Computed values

ordered SnSe1.75S0.25 (R3m, #160) by PBEsol → energy of mixing from SnS2 and SnSe2 in the Fd-3m structure 1.976 meV/atom